DFT results

ZrSn2Te2Se4 [Cm] was studied in vdW-DF2 (remark: doubtful: it includes the strain energy of another functional's geometry), where its heat of formation equals -0.40 eV per atom.
Within HSE06 hybrid DFT, sulfur substituting for chlorine (site 2 of 2) in monoclinic Rb$_{4}$AuICl$_{2}$ [P2/m] (substituted fraction x = 1/8) is found to have an energy of substitution of 3.21 eV.
Within GGA-PBEsol, Pt substituting for Co (3-fold site) in Co2AgAl4 [R3m] (1 in 8) is found to have a DOS within ~0.4 eV of E$_{F}$ of 0.600 states/eV per atom, a spin polarization around the Fermi energy of -23.61 %, a M$_{tot}$ per cell of 5.144 Bohr magnetons and a maximum local spin moment of 1.060 Bohr magnetons.
Within GGA-PBEsol, sodium substituting for tantalum in wolframite-type GaTaO$_{4}$ (substituted fraction x = 1/8) is found to have an energy of substitution of 12.94 eV.
A neutral iodine monovacancy in tetragonal Rb$_{2}$TeBr$_{4}$I$_{2}$ [I4/m] (36-atom cell, μ$_{i}$ = μ$_{i}$(pure element)) was studied in GGA-PBEsol, where its formation energy equals 1.37 eV.
The (001) facet of tetragonal MgHf$_{4}$N$_{5}$ [I4/m] (slab thickness = 8.9 Å) was studied in GGA-PBEsol, where its DOS within ~0.2 eV of E$_{F}$ equals 0.169 states/eV per atom.
Within PET-OMAD-S (machine-learned potential), Pb substituting for In in Mg7In2Ga2 [C2/m] (1 in 6) is found to have an energy of substitution of 0.14 eV.
Within GGA-PBEsol, a (10$\bar{1}$1) thin film of BaGa$_{3}$ (thickness of about 7 Å, with substitution of the outermost Ga by Ge) is found to have a DOS within ~0.2 eV of E$_{F}$ of 0.329 states/eV per atom.